First-principles data

At the DFT (LDA) level, VMoSi2 in Pmmm shows a D_calc of 6.407 g/cm^3, a mean nearest-neighbor separation of 2.486 angstrom, a lattice constant a of 3.180 angstrom, a b-axis lattice constant of 3.821 angstrom, a c-axis length of 4.332 angstrom and an average nearest-neighbor distance at the 12-coordinate Mo site of 2.687 angstrom.
At the DFT-PBEsol level, In4BP3Sb2 in Cm shows a D_calc of 5.366 g/cm^3, a mean nearest-neighbor separation of 2.390 angstrom, a lattice constant a of 21.88 angstrom, a b-axis lattice constant of 4.046 angstrom, a c-axis length of 5.851 angstrom and an angle between the a and c axes of the conventional cell of 105.5 deg.
According to DFT-PBEsol, Si4TaTi3 in Pmmm, No. 47 has a D_calc of 6.259 g/cm^3, a mean nearest-neighbor separation of 2.586 angstrom, a lattice constant a of 3.558 angstrom, a b-axis lattice constant of 4.313 angstrom, a c-axis length of 7.554 angstrom and an average nearest-neighbor distance at the 12-coordinate Ta site of 2.763 angstrom.
According to DFT-PBE, manganese ditelluride in Pa-3, No. 205 (+1.5% biaxial strain in the (110) plane) has a D_calc of 6.872 g/cm^3, a mean nearest-neighbor separation of 2.738 angstrom, a minimum first-shell distance around Te of 2.722 angstrom, a largest Te–ligand distance in the first coordination shell of 2.776 angstrom and an out-of-plane strain ε⊥ for the (110) orientation of -1.098 %. When unstrained MnTe2 (Pa-3) is measured, the density is 6.15 g/cm³ (from lattice constant).
At the DFT-PBEsol level, Cl3Cs4N3 in Cm, No. 8 shows a D_calc of 3.152 g/cm^3, a mean nearest-neighbor separation of 2.644 angstrom, a lattice constant a of 9.095 angstrom, a b-axis lattice constant of 8.820 angstrom, a c-axis length of 9.228 angstrom and an angle between the a and c axes of the conventional cell of 104.5 deg.
According to DFT-PBEsol, As3Ga2In in P3m1, No. 156 has a D_calc of 5.404 g/cm^3, a mean nearest-neighbor separation of 2.479 angstrom, a lattice constant a of 4.104 angstrom, a c-axis length of 10.09 angstrom and an average nearest-neighbor distance at the 4-coordinate As site of 2.518 angstrom.
At the DFT-PBE level, AsB2N in P-4m2, No. 115 shows a D_calc of 4.744 g/cm^3, a mean nearest-neighbor separation of 1.788 angstrom, a lattice constant a of 2.998 angstrom, a c-axis length of 4.306 angstrom and an average nearest-neighbor distance at the 4-coordinate As site of 1.990 angstrom.
At the rev-vdW-DF2 level, AlBN2 in R3m, No. 160 shows a D_calc of 3.280 g/cm^3, a mean nearest-neighbor separation of 1.649 angstrom, a lattice constant a of 2.865 angstrom, a c-axis length of 14.06 angstrom and an average nearest-neighbor distance at the 3-coordinate Al site of 1.813 angstrom.
According to DFT-PBEsol, aluminium in Im-3m, No. 229 has a D_calc of 2.701 g/cm^3, a mean nearest-neighbor separation of 2.783 angstrom, a lattice constant a of 3.213 angstrom and a min. NN distance for Al of 2.783 angstrom. Experiment gives Al (Fm-3m) a density of 2.7 g/cm³ (cast).
According to DFT-PBEsol, BaInP2Rb in P-4m2, No. 115 has a D_calc of 3.400 g/cm^3, a mean nearest-neighbor separation of 3.042 angstrom, a lattice constant a of 5.024 angstrom, a c-axis length of 7.731 angstrom and an average nearest-neighbor distance at the 4-coordinate Ba site of 2.947 angstrom.
At the DFT-PBE level, cobalt metal in Fm-3m, No. 225 (remark: doubtful) shows a D_calc of 8.990 g/cm^3, a mean nearest-neighbor separation of 2.488 angstrom and an average nearest-neighbor distance at the 12-coordinate Co site of 2.488 angstrom. In experiments on it, the density is 8.8 g/cm³ (fcc, 298 K).
According to DFT-PBEsol, Fe17Th2 in R-3m, No. 166 has a D_calc of 9.722 g/cm^3, a mean nearest-neighbor separation of 2.437 angstrom, a lattice constant a of 8.276 angstrom, a c-axis length of 12.21 angstrom and a d_avg (Fe site to first-shell neighbours) of 2.494 angstrom. Measurements on it find a = 8.565, c = 12.469 Å (rhombohedral).